Simulation summary

ZnIrRhHf in F$\bar{4}$3m by r2SCAN meta-GGA → calculated band-gap energy 0.00 eV
Al$_{3}$Ga$_{4}$ZnSr$_{2}$ in P$\bar{4}$m2 by r2SCAN meta-GGA → volume per atom 20.9 Å³ per atom
K2Ba2NpO6 in C2/m by r2SCAN+U → μ$_{0M}$ 0.050 T
GaCs$_{4}$I$_{5}$ in I4 by r2SCAN+rVV10 → Cs 5p electron count per atom (filled states) 6.0, mean energy of the filled cesium 5p states measured from the valence band edge -7.59 eV, Ga 4s electron count per atom (filled states) 1.9, mean energy of the filled gallium 4s states measured from the valence band edge -3.11 eV, Ga 4p electron count per atom (filled states) 1.0, I 5p electron count per atom (filled states) 5.6
Ga$_{2}$Cu$_{4}$Li$_{3}$ in P$\bar{3}$m1 by r2SCAN meta-GGA → energy width ΔE of the hyperbolic window 0.00 eV, avg. Im ε$_{inter}$ for λ from 800 to 2500 nm 30
NaFePO$_{4}$F in Pbcn by r2SCAN+U shifted to the HSE06 gap → long-wavelength limit of the optical refractive index n$_{∞}$ 1.66, clamped-ion dielectric permittivity ε(∞) 2.77, refractive index n (λ = 589 nm) 1.70, long-wavelength Δn 0.011, Δn at 589 nm 0.013, ν$_{d}$ 21
CaCuZnSi2 in I-4m2 by r2SCAN meta-GGA → Drude plasma energy ħΩ_p 4.94 eV, Fermi velocity v$_{F}$ (rms) 8.82 ×10⁵ m/s, ρ$_{0λ}$ product 18.3 ×10⁻¹⁶ Ω m², ω$_{p}$,min 4.43 eV, Drude plasma energy (maximum over directions) 5.18 eV, figure of merit ρλ along the optimal transport axis 17.3 ×10⁻¹⁶ Ω m²
ZnHoCsTe$_{3}$ in Cmcm by r2SCAN+rVV10 (remark: 4f levels left out) → calculated band-gap energy 1.70 eV; vs experiment: band gap 2.12 eV (orthorhombic, approximate)